First-principles data

Compound; Symmetry; Case; Theory; Remark; Result
Sn3Te4; #12; -; PBEsol; -; "density of states within about 0.2 eV of the Fermi energy 0.543 states/eV per atom; arithmetic mean of the Voigt and Reuss shear moduli 5.80 GPa; Young's modulus E in the Hill approximation 16.60 GPa; isotropic Poisson ratio (VRH) 0.431; longitudinal wave velocity of the polycrystalline aggregate 2.681 km/s; transverse wave speed c_T in a polycrystalline solid 0.932 km/s"
WIr3Ni4; #139; in the WCo3Ni4 lattice; OFR2; -; density of states within about 0.2 eV of the Fermi energy 0.847 states/eV per atom
NaPb3Ta2O9; P-3m1; -; MACE-MPA-0 (machine-learned potential); -; lowest optical phonon frequency at Γ (imaginary shown as negative) -135.4 cm⁻¹
BeSnPSb; Cc; -; PET-OMAD-S (machine-learned potential); -; ΔE_f -0.08 eV per atom
C7H12Cl6N6O6; C2; at 1 GPa; PET-OMat-S+D3(BJ) (machine-learned potential); without LO-TO splitting; highest optical phonon frequency at Γ 3673 cm⁻¹
FeIr2; #164; parallel spins; r2SCAN; -; calculated band gap 0.00 eV
beta-cristobalite SiO2; I-42d; +1.2% biaxial strain in the (100) plane; r2SCAN; -; "elastic strain energy 1.118 meV atom⁻¹; avg. in-plane stress (+ = tension) 1.218 GPa"
ordered BaI1.5Br0.5; #164; -; HSE06; -; ΔE_f -2.04 eV per atom